{"formula": "Mg₂AsI", "sg": "R3m, no. 160", "case": "+3% (0001) biaxial strain, out-of-plane dimension fixed", "xc": "LDA", "energy relative to the unstrained cell [meV/atom]": 14.56, "mean in-plane stress, positive in tension [GPa]": 2.368}
{"formula": "ordered In₀.₅Ga₀.₂₅Al₀.₂₅Sb", "sg": "P3m1, no. 156", "case": "-3.6% (11-20) biaxial strain, out-of-plane dimension fixed", "xc": "SevenNet-0 (machine-learned potential)", "energy relative to the unstrained cell [meV/atom]": 26.26, "mean in-plane stress, positive in tension [GPa]": -3.804}
{"formula": "ScNbSi", "sg": "Fmmm, no. 69", "case": "shear strain of +1.5% between the [001] and [010] directions", "xc": "PET-OMAD-S (machine-learned potential)", "energy relative to the unstrained cell [meV/atom]": 0.769, "shear stress [GPa]": 0.959}
{"formula": "Hf2GaAl", "sg": "Cmmm", "case": "-1% biaxial strain in the (010) plane", "xc": "PET-OMAD-S (machine-learned potential)", "energy relative to the unstrained cell [meV/atom]": 1.929, "mean in-plane stress, positive in tension [GPa]": -1.450}
{"formula": "In2NP", "sg": "Pmc21", "case": "+2% uniaxial strain along [100]", "xc": "GGA-PBEsol", "energy relative to the unstrained cell [meV/atom]": 2.708, "uniaxial stress, positive in tension [GPa]": 2.161}
{"formula": "Ga₂Al₃BAs₆", "sg": "P3m1, no. 156", "case": "shear strain of +1.5% between the [11-20] and [1-100] directions", "xc": "GGA-PBE", "energy relative to the unstrained cell [meV/atom]": 0.472, "shear stress [GPa]": 0.518}
{"formula": "ordered Mg₀.₅Zn₀.₅O", "sg": "P3m1, no. 156", "case": "-1.5% uniaxial deformation along [0001]", "xc": "PET-MAD-S 1.6 (machine-learned potential)", "energy relative to the unstrained cell [meV/atom]": 0.775, "uniaxial stress, positive in tension [GPa]": -1.382}
{"formula": "Co₄NiSi₁₀", "sg": "I4/m, no. 87", "case": "-2.25% (001) biaxial strain, out-of-plane dimension fixed", "xc": "PET-OMat-S (machine-learned potential)", "energy relative to the unstrained cell [meV/atom]": 17.77, "mean in-plane stress, positive in tension [GPa]": -10.37}
{"formula": "ordered W₀.₅Mo₀.₅Te₂", "sg": "P2₁/m, no. 11", "case": "uniaxial ε_[100] = +3.6%, ε⊥ = 0", "xc": "PBE+D3(BJ)", "energy relative to the unstrained cell [meV/atom]": 14.64, "uniaxial stress, positive in tension [GPa]": 5.181}
{"formula": "Ba2HgZnO4", "sg": "P2", "case": "+4.5% biaxial strain in the (100) plane", "xc": "MACE-MPA-0 (machine-learned potential)", "energy relative to the unstrained cell [meV/atom]": 22.54, "mean in-plane stress, positive in tension [GPa]": 4.010}
{"formula": "Ga3AlSb4", "sg": "Pmm2", "case": "+0.75% uniaxial strain along [010]", "xc": "GGA-PBEsol", "energy relative to the unstrained cell [meV/atom]": 0.348, "uniaxial stress, positive in tension [GPa]": 0.573}
{"formula": "ordered PbHf₀.₅Ti₀.₅O₃", "sg": "Pmm2, no. 25", "case": "biaxial ε∥ = +2.4%, (001) plane", "xc": "PET-MAD-S 1.6+D3(BJ) (machine-learned potential)", "energy relative to the unstrained cell [meV/atom]": 11.98, "mean in-plane stress, positive in tension [GPa]": 5.908}
{"formula": "Pd₆GeSi₂", "sg": "P-6, no. 174", "case": "-1% uniaxial deformation along [0001]", "xc": "GGA-PBE", "energy relative to the unstrained cell [meV/atom]": 0.343, "uniaxial stress, positive in tension [GPa]": -0.644}
{"formula": "ScGe2NbO8", "sg": "I-4", "case": "+2% uniaxial strain along [001]", "xc": "GGA-PBEsol", "energy relative to the unstrained cell [meV/atom]": 2.663, "uniaxial stress, positive in tension [GPa]": 4.508}
{"formula": "Ga2AlAsSb2", "sg": "P3m1", "case": "+1.5% biaxial strain in the (0001) plane, other dimensions held", "xc": "GGA-PBEsol", "energy relative to the unstrained cell [meV/atom]": 4.961, "mean in-plane stress, positive in tension [GPa]": 1.911}
{"formula": "BiInBr₆", "case": "ultrathin sheet, biaxial in-plane strain ε = +4.8%", "xc": "PET-MAD-S 1.6+D3(BJ) (machine-learned potential)", "energy relative to the unstrained cell [meV/atom]": 16.08, "mean in-plane stress, positive in tension [N/m]": 0.951}
{"formula": "ordered Hg₀.₈Zn₀.₂Se", "sg": "R3m, no. 160", "case": "-2% uniaxial deformation along [0001]", "xc": "MACE-MPA-0 (machine-learned potential)", "energy relative to the unstrained cell [meV/atom]": 2.196, "uniaxial stress, positive in tension [GPa]": -1.166}
{"formula": "ordered Ba₀.₅Sr₀.₅TiO₃", "sg": "Amm2, no. 38", "case": "-1.5% uniaxial deformation along [001]", "xc": "rigid-ion Morse (force field)", "remark": "doubtful", "energy relative to the unstrained cell [meV/atom]": 1.323, "uniaxial stress, positive in tension [GPa]": -2.299}
{"formula": "ordered AlP₀.₅As₀.₅", "sg": "R3m, no. 160", "case": "biaxial ε∥ = -1%, (0001) plane", "xc": "PET-MAD-S 1.6 (machine-learned potential)", "energy relative to the unstrained cell [meV/atom]": 2.207, "mean in-plane stress, positive in tension [GPa]": -1.686}
{"formula": "Fe₂NiB₃", "sg": "Cmcm, no. 63", "case": "biaxial ε∥ = -4.5%, (001) plane", "xc": "r²SCAN", "remark": "doubtful: it includes the strain energy of another functional's geometry", "energy relative to the unstrained cell [meV/atom]": 58.16}
{"formula": "ordered Zn₀.₇₅Hg₀.₂₅Se", "sg": "Pm, no. 6", "case": "biaxial ε∥ = -1%, (010) plane", "xc": "MACE-MPA-0+D3(BJ) (machine-learned potential)", "energy relative to the unstrained cell [meV/atom]": 1.466, "mean in-plane stress, positive in tension [GPa]": -0.959}
{"formula": "MgZn2O3", "sg": "Imm2", "case": "+2.4% uniaxial strain along [001], other dimensions held", "xc": "SevenNet-0 (machine-learned potential)", "energy relative to the unstrained cell [meV/atom]": 3.245, "uniaxial stress, positive in tension [GPa]": 3.480}
{"formula": "PdNi", "sg": "R-3m, no. 166", "case": "biaxial ε∥ = +2%, (0001) plane", "xc": "MACE-MPA-0 (machine-learned potential)", "energy relative to the unstrained cell [meV/atom]": 9.935, "mean in-plane stress, positive in tension [GPa]": 5.601}
{"formula": "Fe₄Co₃Ni", "sg": "Cmmm, no. 65", "case": "-1.5% uniaxial deformation along [010]", "xc": "MEAM (force field)", "energy relative to the unstrained cell [meV/atom]": 0.501, "uniaxial stress, positive in tension [GPa]": -0.938}
{"formula": "PtInSn", "sg": "F-43m, no. 216", "case": "+1.2% uniaxial deformation along [001]", "xc": "PET-MAD-S 1.6 (machine-learned potential)", "energy relative to the unstrained cell [meV/atom]": 0.643, "uniaxial stress, positive in tension [GPa]": 0.808}
{"formula": "SiC", "sg": "P-6m2, no. 187", "case": "+2% uniaxial deformation along [1-100]", "xc": "GFN1-xTB (tight binding)", "energy relative to the unstrained cell [meV/atom]": 6.763, "uniaxial stress, positive in tension [GPa]": 6.864}
{"formula": "Heusler TiFe₂Sn", "sg": "Fm-3m, no. 225", "case": "biaxial ε∥ = -1.5%, (001) plane", "xc": "GGA-PBEsol", "energy relative to the unstrained cell [meV/atom]": 7.954, "mean in-plane stress, positive in tension [GPa]": -6.192, "mean Fermi velocity [10⁵ m/s]": 1.868}
{"formula": "LaYAl₂O₆", "sg": "P4/mmm, no. 123", "case": "uniaxial ε_[001] = +1.6%, ε⊥ = 0", "xc": "GGA-PBEsol", "energy relative to the unstrained cell [meV/atom]": 2.748, "uniaxial stress, positive in tension [GPa]": 5.650}
{"formula": "ordered Sc₀.₅In₀.₅N", "sg": "R-3m, no. 166", "case": "-3% uniaxial deformation along [0001]", "xc": "HSE03", "remark": "doubtful: it includes the strain energy of another functional's geometry", "energy relative to the unstrained cell [meV/atom]": 15.34}
{"formula": "Si₉C", "sg": "Imm2, no. 44", "case": "shear strain of +2.25% between the [001] and [010] directions", "xc": "Tersoff (force field)", "energy relative to the unstrained cell [meV/atom]": 2.276, "shear stress [GPa]": 1.839}
{"formula": "NaAgCl2", "sg": "P4/mmm", "case": "+0.8% biaxial strain in the (110) plane", "xc": "SevenNet-l3i5 (machine-learned potential)", "energy relative to the unstrained cell [meV/atom]": 0.401, "mean in-plane stress, positive in tension [GPa]": 0.352}
{"formula": "zinc-blende BP", "sg": "F-43m", "case": "-3% biaxial strain in the (001) plane", "xc": "LDA", "energy relative to the unstrained cell [meV/atom]": 27.23, "mean in-plane stress, positive in tension [GPa]": -13.46}